Q: What does sX-LDA give for ordered Ge0.5Si0.5O2 [No. 82]?
A: The computed largest energy gap near the Fermi level is 6.568 eV and the computed occupied-unoccupied gap is 6.568 eV.

Q: What does HSE06 give for substitutional Co on the Bi site (CoBi) in SrBi2O6 [No. 162] (sublattice concentration 1/6)?
A: The computed largest energy gap near the Fermi level is 2.211 eV, the computed occupied-unoccupied gap is 2.211 eV, the total magnetization of the cell is 2 Bohr magnetons and the highest spin magnetic moment among all atomic sites is 1.721 Bohr magnetons.
When undoped SrBi2O6 (P-31m) is measured, the optical gap is 2.0 eV (diffuse reflectance).